Simulation summary

- Al5NaP4Te2 [I-4m2, #119]: a learned potential, on a structure that the potential relaxed and DFT didn't MLIP-relaxed volume (no DFT relaxation) 23.02 Å³ per atom, formation energy from a machine-learning potential on its own relaxed structure without DFT relaxation -0.754 eV per atom, machine-learned force field energy above the hull of competing phases (MLFF-optimised geometry, not optimised by DFT) 37 meV atom⁻¹